Computed values

crystal, symmetry, system, theory, result, measured
SnSi2Ge3, Cm, "Al substituting for Si (site 2 of 3), 8.33% Al", GGA-PBEsol, calculated energy gap between occupied and unoccupied states 0.000 eV; calculated largest gap near E_F 0.215 eV, -
Cs2AgInClF5, I4mm, -, PET-MAD-S 1.6 (machine-learned potential), enthalpy of formation -2.5 eV/atom, -
YCl, R-3m, "2D sheet, 1 layer", PBE+D3(BJ), average nearest-neighbor distance 2.766 Å; separation of the outermost nuclei along the surface normal 6.370 Å; unit-cell parameter a 3.681 Å, -
HfO2, P42/nmc, -, HSE06 hybrid DFT, calculated band gap 6.2 eV, HfO2 (phase not stated): band gap = 5.65 eV (indirect)